Computed values

We ran PBEsol on RuNi2Pt2Pd in P4/mmm (-2% biaxial strain in the (001) plane) and found that its net magnetic moment μ is 0.2 μB/atom.